Computed values

1. orthorhombic In3AlGaP5 (C222_1): HSE06 energy of mixing from In3Ga2P5 and In3Al2P5 in the I-4m2 structure 0.881 meV/atom